Calculated properties

With DFT (PBEsol), we obtain for HfZrInAl [P4mm] a Debye temperature derived from elastic moduli of 316.1 K.

Calculations on Ti$_5$Ga [Cmmm, orthorhombic] with DFT (PBEsol) yield a Debye temperature derived from elastic moduli of 394.8 K.